Simulation summary

Formula  Space group  Case  Theory  Remark  Result
theta-Al2O3  C2/m  Mg on Al's site next to N on O's site, in its lowest form at each charge  HSE06  the supercell may bias an open shell's anisotropy; its two charges lie on unlike sites or axes; not checked against measurements  CTL (+1/0) referenced to the valence band edge, cell volume changed hydrostatically by -1.5% 1.529 eV; CTL (+1/0) referenced to the valence band edge, cell volume changed hydrostatically by +1.5% 1.542 eV; thermodynamic transition level ε(+1/0) relative to the valence band maximum under +2% biaxial strain in the (001) plane 1.126 eV; CTL (+1/0) referenced to the valence band edge at -1% strain, uniaxial loading along [100] 1.722 eV; CTL (+1/0) referenced to the valence band edge at +1% strain, uniaxial loading along [100] 1.344 eV
rutile GeO2  P42/mnm  Cd on Ge's site, charge -1, spin 1/2, about D2h symmetry, nucleus: Ge with 6 O at 1.79 to 1.93 Å, 3.48 Å from the atom with the most spin, mean of 4 alike  PBEsol on HSE06 geometries  -  e²qQ/h of ⁷³Ge 37.9 MHz; spin-up minus spin-down electron count in the atom's Voronoi cell 0.000 electrons
hafnium-doped cubic SrTiO₃ (space group Pm-3m), 3.7% Ti-site substitution, 6.2×10²⁰ cm⁻³  -  periodic charge-neutral doping, pristine r2SCAN lattice constants, SOC not included  r2SCAN  not checked against measurements; forms that distort the whole host were lower  conduction band velocity normalized to the undoped band's at the level one electron per dopant would reach (corrected for the dopant array's band folding) 1.01; conduction-band unfolding weight at the nominal Fermi energy for one electron per impurity 83 %; site-projected CB weight on Hf (at the filling level for 1 electron/dopant) 0.2 %; contribution of the replaced host atom to the conduction band before doping, at the Fermi level for one electron per dopant 3.6 %
chlorine-passivated Si₀.₅Ge₀.₅(100)-2×1 surface with a single Cl bonded to every dimer atom  -  etch step (*Si)2SiCl2 → the surface without it + SiCl2(g) (SiCl2 leaving; once the site has reacted with 1 HCl), at the Si that starts bonded to Cl at 2.06, Cl at 2.07, Si at 2.36 and Si at 2.38 Å, whose 2.36 Å bond breaks, whose 2.38 Å bond breaks, 1.22 nm² cell  rev-vdW-DF2//r²SCAN+rVV10  not checked against measurements; includes the strain of a crowded layer; one random arrangement of the alloy; other bonds change too  energy of reaction to the adsorbed products, before desorption 1.69 eV
antiparallel bilayer of H-WTe2 on GaS sliding from AbbA BaB to AbbA CbC stacking  -  stacking listed bottom to top, anions in uppercase, layers strained to a common in-plane lattice constant  r²SCAN+rVV10  not checked against measurements; the shear stress is rough  peak interlayer shear stress (out of AbbA BaB stacking) 413 MPa
TiN (titanium nitride)  Fm-3m, No. 225  ordered alloy with fluorine at a site fraction x = 1/8 on the nitrogen sublattice, neutral Ti8N7F cell of symmetry Fm-3m, in tension along [100], other stresses relaxed  PBEsol  -  true tensile stress at 15% strain 27.1 GPa; true tensile stress at 17.5% strain 26.7 GPa
aqueous oxidation of the Si-Sb bond of Si(OH)3-SbH2 (a cluster model of antimony-doped silicon) by peracetic acid  -  3 further explicit waters, etchant at 1 mol/L, a second alternative to the lowest path found, multistep oxidation  ωB97M-V/C-PCM//B3LYP-D4  this method missed its lab check; rough, as a constrained structure stands in for a saddle  maximum Gibbs energy rise from the reactants or any minimum to a later transition state at 25 °C 85.8 kJ mol⁻¹
monoclinic ZrO2  P21/c  Pb on Zr's site, charge -1, spin 1/2, about C1 symmetry, nucleus: Pb with 7 O at 2.17 to 2.48 Å, part of the defect and with the most spin  DD-PBE0 on HSE06 geometries  this charge is never the stable one; the isotropic part lacks core polarization  A_iso(²⁰⁷Pb) 41927 MHz; b for ²⁰⁷Pb (A∥ = a + 2b) 22.2 MHz
reaction Ni(CH2CHCH2)(Cp)* → Ni(CH2CHCH2)* + (Cp)* on Ni/Si-terminated NiSi(111) precovered with 1.9 (Cp) per nm²  -  1.54 nm² surface supercell  harmonic transition-state theory on r²SCAN+rVV10//rev-vdW-DF2  the same calculation in rev-vdW-DF2 missed its lab check on clean surfaces' barriers; a lower path may have been missed; may be too fast, as any rise to the separated fragments isn't counted  log10 k_fwd (s⁻¹) at 200 °C 5.2; log10 k_fwd (s⁻¹) at 300 °C 6.8; log10 k_fwd (s⁻¹) at 400 °C 7.9; log10 of the reactive sticking probability at 300 °C, assuming no blocking by the layer 0.0
a-InGaZnO (In:Ga:Zn = 4:1:1)  -  O atom (bonded to 3 In and 1 Zn; 2.83 Å from the defect) at interstitial H (charge -1; as a hydroxyl; nearest metals Zn at 2.5 Å, In at 2.5 Å, In at 2.7 Å, In at 2.8 Å and In at 3.0 Å)  r2SCAN  not checked against measurements; a learned potential made the glass; metals trap two of the electrons, and in HSE06 such forms are almost never as stable as charge +1; includes a lasting rearrangement of the glass; without the cell's charged background, about 0.2 eV higher per unit of positive charge; with the core hole its sign may differ  initial-state oxygen 1s core-electron binding energy minus its mean value in the film without defects -0.18 eV; O 1s binding energy shift in the initial-state approximation, relative to the same atom without the defect 0.03 eV
decomposition of CH₃C(O)CHC(CH₂)O* to CH₂C(O)CHC(CH₂)O* and H* on the Sc/Si-terminated (010) surface of ScSi indexed with c < a < b  -  -  harmonic transition-state theory on rev-vdW-DF2  this method missed its lab check on barriers  log10 k_fwd (s⁻¹) at 200 °C 5.9; log10 k_fwd (s⁻¹) at 300 °C 7.0; log10 k_fwd (s⁻¹) at 400 °C 7.8; log10 of the backward rate constant in site⁻¹ s⁻¹ at 300 °C and unit coverages 5.6
α-quartz SiO2  P3221  Ga on Si's site next to S on O's site, charge +2, spin 1/2, about C1 symmetry, nucleus: O with 1 S at 1.58 Å and 1 Si at 1.74 Å, 1.58 Å from the atom with the most spin  PBEsol on HSE06 geometries  -  isotropic hyperfine parameter a for ¹⁷O -9.86 MHz; ¹⁷O anisotropic hfi parameter (A∥ − a)/2 -31.0 MHz; oxygen-17 quadrupole coupling constant (QCC) -9.24 MHz; spin-up minus spin-down electron count in the atom's Voronoi cell 0.178 electrons
Pt(111) (clean surface)  -  ordered monolayer of the carboxylic acid C12H25NO2 (R-COOH → RCOO* + ½ H2, R = 11-aminoundecyl), 4.28 molecules/nm², 2 per cell  optB88-vdW on rev-vdW-DF2 geometries  not checked against measurements  per-molecule reaction energy ΔEr (from the uncoated surface and gaseous reactant, ΔEr < 0 favorable) -1.63 eV
water-phase oxidation of Si-Si in the silicon model cluster SiF₃-SiH₃ by peroxyacetic acid with HF  -  3 additional explicit water molecules, 1 M preassociated etchant, stepwise oxidation  B3LYP-D4/C-PCM  this method missed its lab check  free-energy increase ΔG at 25 °C between the two states identified by ωB97M-V as setting the barrier 30.1 kJ mol⁻¹
Y monomer on Au(100)  -  -  transition-state theory on RPBE with r²SCAN+rVV10's prefactor  the same calculation in r2SCAN+rVV10 missed its lab check on barriers; the adatom is metastable, as it's lower once it enters or rearranges the surface; the prefactor is assumed, and may be tenfold off; only a scale, as the barrier is under 3 kT  exchange rate per path with a surface atom at 25 °C 1e+12 s⁻¹; exchange rate per path with a surface atom at 100 °C 1.3e+12 s⁻¹; exchange rate per path with a surface atom at 250 °C 1.5e+12 s⁻¹; exchange rate per path with a surface atom at 400 °C 1.7e+12 s⁻¹
silicon (100)-(2×1) surface with one OH group and one hydrogen atom per dimer and the groups lined up on one side of the row  -  band of the Si-O stretch of O bonded to Mo and Si (mixed with the Mo-O stretch of O bonded to Mo and Si; one mode per cell) at the reacting site before the step O-H* + O-MoO2Cl* → (O)2MoO2* + HCl (earlier: MoO2Cl2 binds at O-H and loses Cl as HCl), 1.2 nm² supercell  r²SCAN+rVV10  -  harmonic vibrational wavenumber ν̃ 559 cm^-1; harmonic frequency ω of the deuterated analog (D for H) 559 cm^-1
SiH₃ on Rh(211) with 5.6 preadsorbed Cl atoms per nm²  -  1.07 nm² surface supercell  RPBE//rev-vdW-DF2  the same calculation in rev-vdW-DF2 missed its lab check on clean surfaces; an adsorbed state may be short-lived  formation energy relative to SiH₄(g) and H₂(g) -1.11 eV
amorphous GeSe2  -  one H2O molecule, at one cell's lowest site, centred 2.98 Å from the nearest atom of the undisturbed glass, closest contact H to Se 2.59 Å, at rest  r²SCAN+rVV10  a learned potential made the glass  7th highest harmonic frequency from the guest-only partial Hessian 160 cm^-1; 8th highest harmonic frequency from the guest-only partial Hessian 90 cm^-1; 9th highest harmonic frequency from the guest-only partial Hessian 70 cm^-1
(0001)-oriented β-Si₃N₄ with 6.0 NH₂ and 6.0 NH surface species per nm²  -  band of the antisymmetric Si-N stretch of N bonded to Hf and two Si (one mode per cell) at the reacting site before the step N-H* + N-Hf(NH2)3* → (N)2Hf(NH2)2* + NH3 (earlier: HfCl4 binds at N-H and loses Cl as HCl, then NH3 replaces the grafted group's Cl with NH2, releasing HCl (three times)), 1.5 nm² supercell  rev-vdW-DF2  -  average length of the stretching bonds 1.706 Å
CuBr bulk  F-43m  etch reaction CuBr(s) + Hhfac(g) → Cu(hfac)(g) + HBr(g)  rev-vdW-DF2//r²SCAN+rVV10  only r2SCAN+rVV10 has a lab check's verdict  ΔE_overall per atom removed 2.38 eV
interstitial H atom close to the interface of amorphous SiO₂ with single-layer MoS₂  -  0.4 Å on the monolayer MoS₂ side of interface 2, bonded to 1 oxygen at charge +1 but to 1 sulfur at charge -1  r²SCAN+rVV10  one site in one model; includes a wider rearrangement of the stack; the same calculation in HSE06 missed its lab check  effective Hubbard correlation energy U of the defect at charge 0 -0.15 eV
an adlayer of EtCp on Al-terminated NiAl(100)  -  1.0 nm² cell  RPBE//rev-vdW-DF2  not checked against measurements; at best metastable in rev-vdW-DF2; a forced packing, past saturation  mean reaction energy per adsorbate for forming the adlayer from CH₄(g) and H₂(g), at 5.0 nm⁻² 8.89 eV
AlSb (F-43m) with O on 6.25% of the Sb sites (1.1×10²¹ cm⁻³)  -  periodic array of neutral dopants, at the undoped r2SCAN+rVV10 lattice, site symmetry 3m, no spin-orbit coupling  LAK on r²SCAN geometries  not checked against measurements  energy of the L-point electron valley measured from the conduction-band edge, without doping 0.216 eV; Ec(Γ) − E_CBM in the undoped host 0.705 eV
amorphous oxide of Ga and Zn in the atomic ratio 5:1  -  Ga atom (bonded to 4 O; 2.80 Å from the defect) at interstitial H (charge +1; as a hydroxyl; nearest metals Ga at 2.4 Å, Ga at 2.4 Å, Ga at 2.8 Å, Zn at 2.9 Å and Ga at 3.0 Å)  r2SCAN  not checked against measurements; a learned potential made the glass; without the cell's charged background, about 0.2 eV higher per unit of positive charge; with the core hole its sign may differ  initial-state gallium 1s core-electron binding energy minus its mean value in the film without defects 0.23 eV; Ga 1s binding energy shift in the initial-state approximation, relative to the same atom without the defect 0.18 eV
the gas-phase dissociative ionization e⁻ + PH2(NiPr2) → PH2⁺ + NiPr2 + 2 e⁻  -  -  r²SCAN-D4//ωB97X-D3(BJ)  not checked against measurements  Eth (thermochemical, 0 K) 12.55 eV
the aqueous equilibrium [TaO(C2H4NO2)2(OH)(H2O)] ⇌ [TaO(C2H4NO2)2(OH)2]⁻ + H⁺  -  ligand, in any protonation state: glycinate  ωB97M-V/SMD//B3LYP-D4 with no outer waters and a literature proton hydration energy  this method missed its lab check; the method's mean absolute error on like measurements is 4.1 log units  acid dissociation constant (pKa) at 25 °C 6.7; standard Gibbs energy of reaction (ΔrG°) at 25 °C 38.4 kJ mol⁻¹
gaseous Sc(C2H5)3  -  -  ωB97X-D3(BJ)  -  electric dipole magnitude 0.93 D
rutile-phase GeO₂ (space group P42/mnm) with 2.08% of the Ge atoms replaced by Ta (7.5×10²⁰ cm⁻³)  -  host at its undoped r2SCAN lattice constants, with an ordered array of neutral impurities  r2SCAN  not checked against measurements; dopant states pin the Fermi level, so the carrier count is an estimate  shift of the Fermi level relative to the conduction band edge due to spin-orbit coupling (rigid-band undoped host, same electron count) 0.000 eV
a-InGaZnO (In:Ga:Zn = 1:4:1)  -  O atom (bonded to 3 Ga; 3.56 Å from the defect) at interstitial H (charge -1; as a hydroxyl; nearest metals Ga at 2.3 Å, Ga at 2.5 Å, Ga at 2.5 Å, Ga at 2.6 Å and Ga at 2.7 Å)  r2SCAN  such values missed their lab check; a learned potential made the glass; it may ionize in a larger cell; metals trap two of the electrons, and in HSE06 such forms are almost never as stable as charge +1  ¹⁷O C_Q 5.98 MHz; electric field gradient asymmetry parameter 0.25
amorphous oxide of In and Ga in the atomic ratio 2:1  -  O atom (bonded to 4 In; 3.37 Å from the defect) at an O vacancy with one H 2.6 Å away (charge -1; as H on metal; the missing O was bonded to 2 In and 1 Ga; the metals nearest to the vacant site are In at 1.4 Å, In at 1.9 Å, Ga at 2.2 Å, In at 3.4 Å and In at 3.4 Å)  r2SCAN  not checked against measurements; a learned potential made the glass; metals trap two of the electrons, and in HSE06 such forms are almost never as stable as charge +1; without the cell's charged background, about 0.2 eV higher per unit of positive charge; with the core hole its sign may differ  initial-state oxygen 1s core-electron binding energy minus its mean value in the film without defects -0.20 eV; O 1s binding energy shift in the initial-state approximation, relative to the same atom without the defect 0.02 eV
hexagonal boron nitride  -  Al_B-B_N complex, at the measured lattice, charge +3, spin 1/2, about Cs symmetry, nucleus: B with 2 N at 1.40 to 1.43 Å, 3.01 Å from the atom with the most spin, mean of 2 alike  HSE06  in a test radical the isotropic part was over 25% off the all-electron value  principal ¹¹B hyperfine coupling constant of smallest magnitude 0.15 MHz; middle ¹¹B hyperfine tensor eigenvalue (ordered by magnitude) -5.48 MHz; largest-magnitude principal value of A(¹¹B) -8.09 MHz; core polarisation term of the ¹¹B isotropic HFCC -0.75 MHz
Au_i in amorphous HfSiO₄  -  defect charge +3, EF at mid-gap, mean over cells (lowest-energy site in each)  r²SCAN+rVV10 on r²SCAN geometries  not checked against measurements; a learned potential made the glass  solution energy relative to bulk Au 5.72 eV; E_sol (ref. free Au atom) 1.90 eV